formula	space group	case	theory	density of states within about 0.2 eV of the Fermi energy [states/eV per atom]
Fe2Sn13(001) slab	P-1	slab thickness = 15.7 Å	DFT-PBEsol	0.564